Calculated properties

formula; space group; system; functional; remark; result
h-BN-like Al₀.₇₅Sc₀.₂₅N with 12.5% Ti and 4.17% compensating vacancies on the cation sublattice, constrained to be planar; -; 0 GPa, Al₂₈Sc₁₂Ti₆N₄₈ quasirandom supercell, single configuration; r2SCAN; not checked against measurements; "lattice parameter a 3.423 angstrom; lattice constant c 4.285 angstrom"
Cl occupying the oxygen site in amorphous 1:1:4 In-Ga-Zn oxide; -; site-averaged, EF at the CBM, relative to ½Cl₂ and ½O₂; DD-PBE0; "a learned potential made the glass; not checked against measurements; some of its traps are shallow in r2SCAN, and may ionise in a larger cell"; formation energy at charge -1 2.43 eV
a-InGaZnO (In:Ga:Zn = 10:1:1); -; "In atom (bonded to 5 O; 3.86 Å from the defect) at an O vacancy (charge 0; the missing O was bonded to 2 In and 1 Ga; nearest metals In at 1.7 Å, In at 1.8 Å, Ga at 2.2 Å, In at 3.6 Å and Zn at 3.8 Å)"; HSE06 on r2SCAN geometries; "such values missed their lab check, which had only other elements; a learned potential made the glass; it may ionize in a larger cell"; ¹¹⁵In NMR quadrupolar coupling parameter C_Q -127 MHz
beta-Ga2O3; C2/m; Al on Ga's site, charge 0, on the Ga site with 6 O at 1.94 to 2.07 Å, atom: O with 2 Ga at 1.84 to 1.95 Å and 1 Al at 1.88 Å, 1.9 Å from the defect; HSE06 ΔSCF on r2SCAN geometries; such values missed their lab check; "ΔEB(O 1s) relative to the same site in the perfect lattice -0.01 eV; O 1s core-level shift with respect to the site-averaged pristine bulk value -0.24 eV"
N₂H₄* → 2 NH₂* step on Ru(0001) bearing an adlayer of 5.9 NH/nm²; -; slab area 1.02 × 10⁻¹⁴ cm² per cell; rev-vdW-DF2; "this method missed its lab check on clean surfaces' barriers; any barrier to entering the layer is left out"; transition-state energy referenced to the vapour-phase reactant -1.00 eV
gaseous Ru(cod)(CO); -; name: carbonyl(1,5-cyclooctadiene)ruthenium; B2GP-PLYP-D3(BJ)//ωB97X-D3(BJ); not checked against measurements; "vertical IE 7.07 eV; adiabatic ionization energy 6.60 eV; EA_v 0.64 eV; adiabatic electron affinity (AEA) 0.90 eV; vertical detachment energy of the anion 1.24 eV"
copper dialuminide (CuAl₂); I4/mcm; bound F–vacancy pair, with the vacancy on the Cu site,, F coordinated by 2 Al, vacancy formation energy included, F from HF releasing H₂, removed Cu referenced to elemental Cu; RPBE on rescaled r2SCAN geometries; "not checked against measurements; a site further from the vacancy may bind it more"; "solution energy E_sol excluding zero-point energy 1.12 eV; E_sol incl. r2SCAN ZPE 1.07 eV"
H₃O⁺-mediated Zr–O bond hydrolysis in Zr(OH)₂F–OZr(OH)₃ (ZrO₂ cluster model) in aqueous solution; -; reactants plus 3 explicit H2O, etchant conc. 1 M, hydrolysis route; PBE0-D3(BJ)/SMD//B3LYP-D4; "this method missed its lab check; the change with temperature is unreliable; the metal has fewer neighbors than in many solids, so may react far more easily than its film; the metal may hold too few waters; ωB97M-V's barriers on metals are below measured ones; forms with a further bridge, which can be much lower, were left out"; "log10(k_Eyring/s⁻¹) per bond at 80 °C with 1 mol/L etchant 5.1; log10(k_Eyring/s⁻¹) per bond at 160 °C with 1 mol/L etchant 6.3"
amorphous Al₂O₃/amorphous In₃GaZn₂O₈ heterostructure; -; "In atom (bonded to 6 O at 2.11 to 2.31 Å; 1.1 Å into the amorphous In3GaZn2O8 from the interface) in a stack"; r2SCAN ΔSCF on HSE06 geometries; "atoms' shifts narrowly missed their lab check; one small model of the interface"; In 3d binding energy shift relative to the average inside the amorphous In₃GaZn₂O₈ 0.27 eV
(101) surface of α-cristobalite SiO₂ with a single-silanol density of 4.9 nm⁻²; -; "Zr atom (in C6H20HfN3O3Zr; bonded to 2 O and 3 N) of the adsorbed product of the step Hf-O-H* + Zr(NMe2)4 → Hf-O-Zr(NMe2)3* + HNMe2 (earlier: HfCl4 binds at O-H and loses Cl as HCl, then H2O replaces the grafted group's Cl with OH, releasing HCl (three times)), areal coverage of 0.61 per square nanometer"; r2SCAN on r2SCAN+rVV10 geometries; the product may have lower forms; "ground-state q_Bader(Zr) 2.42 e; net Bader charge of the core-ionized zirconium atom, core-hole charge included 2.37 e; screening electrons gained by the adsorbate with the core hole (Bader count, which overstates charge transfer) 0.11"
WS₂ (4 ML, layer sequence AbA BcB AbA BcB); -; notation starts at the bottom, capitals mark anions, charge added by symmetric dual gating, carriers thermalized at 300 K, structure kept fixed, step is the potential change from the lower vacuum to the upper, each extrapolated to the plane centered between the outermost atoms; LDA; the same calculation in r2SCAN+rVV10 missed its lab check; "potential step at a hole density of 3×10¹³ cm⁻² -82.8 mV; potential step at a hole density of 1×10¹³ cm⁻² -87.0 mV; potential step at a hole density of 0.3×10¹³ cm⁻² -83.3 mV; ΔV (undoped) -80.5 mV; out-of-plane potential step at electron sheet concentration ns = 0.3×10¹³ cm⁻² -80.9 mV; out-of-plane potential step at electron sheet concentration ns = 1×10¹³ cm⁻² -77.0 mV"
TiN(111) with a mixed O/OH termination (O:OH = 2:1) filling all sites of the next N layer; -; "surface Ti atom (bonded to 2 O and 3 N, and to N of the adsorbate; 1.0 Å below the adsorbate-free surface's top heavy atom; one of 2 alike) beside adsorbed atomic N, areal coverage of 1.08 per square nanometer"; r2SCAN+rVV10; "an idealized termination; a bond of the surface opens"; "smallest bond length d(Ti–O) 1.95 angstrom; largest bonded Ti–O distance 2.01 angstrom; smallest bond length d(Ti–N) 2.09 angstrom; largest bonded Ti–N distance 2.25 angstrom; Ti–N(ads) bond length 1.94 angstrom"